Calculated properties

Q: What does scalar-relativistic PBE0 give for an isolated pair of neutral Fe and Os atoms (lowest electronic state found, head-on collision, by centre-of-mass energy) (remark: not checked against measurements)?
A: The minimum approach distance at an energy of 300 eV is 0.848 Å, the minimum approach distance at an energy of 1000 eV is 0.643 Å and the minimum approach distance at an energy of 3000 eV is 0.4668 Å.

Q: What does scalar-relativistic LDA give for the Mo–Sb pair (neutral atoms, isolated) (lowest-energy electronic solution found, head-on encounter, energy as ECM) (remark: not checked against measurements)?
A: The minimum approach distance at an energy of 1000 eV is 0.703 Å and the minimum approach distance at an energy of 3000 eV is 0.503 Å.

Task: estimate the scalar-relativistic PBE0 result for the Ge–Rb pair (neutral atoms, isolated) (lowest-energy electronic solution found, head-on encounter, energy as ECM) (remark: not checked against measurements).
Answer: minimum approach distance at an energy of 1 eV 2.260 Å, minimum approach distance at an energy of 3 eV 2.033 Å, minimum approach distance at an energy of 10 eV 1.706 Å, minimum approach distance at an energy of 30 eV 1.408 Å, minimum approach distance at an energy of 100 eV 1.094 Å and minimum approach distance at an energy of 300 eV 0.833 Å

Task: estimate the scalar-relativistic r²SCAN result for the Cl–Ge pair (neutral atoms, isolated) (lowest-energy electronic solution found, head-on encounter, energy as ECM) (remark: not checked against measurements).
Answer: minimum approach distance at an energy of 1 eV 1.626 Å, minimum approach distance at an energy of 3 eV 1.565 Å, minimum approach distance at an energy of 10 eV 1.431 Å, minimum approach distance at an energy of 30 eV 1.237 Å, minimum approach distance at an energy of 100 eV 0.967 Å and minimum approach distance at an energy of 300 eV 0.721 Å

Task: estimate the scalar-relativistic r²SCAN result for the Mn–I pair (neutral atoms, isolated) (lowest-energy electronic solution found, head-on encounter, energy as ECM) (remark: not checked against measurements).
Answer: minimum approach distance at an energy of 1000 eV 0.619 Å and minimum approach distance at an energy of 3000 eV 0.4422 Å

Task: estimate the scalar-relativistic MP2 result for the Rh–Re pair (neutral atoms, isolated) (lowest-energy electronic solution found, head-on encounter, energy as ECM) (remark: not checked against measurements; lacks spin-orbit coupling, which matters here; far from CCSD(T), as second order isn't enough).
Answer: minimum approach distance at an energy of 1 eV 1.697 Å, minimum approach distance at an energy of 3 eV 1.654 Å and minimum approach distance at an energy of 10 eV 1.547 Å

Task: estimate the scalar-relativistic ωB97M-V result for the Ar–Tc pair (neutral atoms, isolated) (lowest-energy electronic solution found, head-on encounter, energy as ECM) (remark: not checked against measurements).
Answer: minimum approach distance at an energy of 1000 eV 0.560 Å and minimum approach distance at an energy of 3000 eV 0.3831 Å

Task: estimate the scalar-relativistic MP2 result for the Zn–Cs pair (neutral atoms, isolated) (lowest-energy electronic solution found, head-on encounter, energy as ECM) (remark: not checked against measurements).
Answer: minimum approach distance at an energy of 1 eV 2.750 Å, minimum approach distance at an energy of 3 eV 2.273 Å, minimum approach distance at an energy of 10 eV 1.798 Å, minimum approach distance at an energy of 30 eV 1.457 Å, minimum approach distance at an energy of 100 eV 1.136 Å and minimum approach distance at an energy of 300 eV 0.891 Å

Task: estimate the scalar-relativistic MP2 result for the Cu–Y pair (neutral atoms, isolated) (lowest-energy electronic solution found, head-on encounter, energy as ECM) (remark: not checked against measurements).
Answer: minimum approach distance at an energy of 1 eV 1.847 Å, minimum approach distance at an energy of 1000 eV 0.603 Å and minimum approach distance at an energy of 3000 eV 0.4202 Å

Task: estimate the scalar-relativistic PBE0 result for an isolated pair of neutral Al and Os atoms (lowest electronic state found, head-on collision, by centre-of-mass energy) (remark: not checked against measurements).
Answer: minimum approach distance at an energy of 300 eV 0.788 Å, minimum approach distance at an energy of 1000 eV 0.557 Å and minimum approach distance at an energy of 3000 eV 0.3881 Å

Q: What does scalar-relativistic PBE0 give for the Fe–Co pair (neutral atoms, isolated) (lowest-energy electronic solution found, head-on encounter, energy as ECM) (remark: not checked against measurements)?
A: The minimum approach distance at an energy of 1 eV is 1.684 Å, the minimum approach distance at an energy of 3 eV is 1.557 Å, the minimum approach distance at an energy of 10 eV is 1.344 Å, the minimum approach distance at an energy of 30 eV is 1.127 Å, the minimum approach distance at an energy of 100 eV is 0.907 Å and the minimum approach distance at an energy of 300 eV is 0.707 Å.

Task: estimate the scalar-relativistic MP2 result for the Ar–Ti pair (neutral atoms, isolated) (lowest-energy electronic solution found, head-on encounter, energy as ECM) (remark: not checked against measurements).
Answer: minimum approach distance at an energy of 1 eV 2.281 Å, minimum approach distance at an energy of 3 eV 1.915 Å, minimum approach distance at an energy of 10 eV 1.581 Å, minimum approach distance at an energy of 30 eV 1.276 Å, minimum approach distance at an energy of 100 eV 0.948 Å and minimum approach distance at an energy of 300 eV 0.715 Å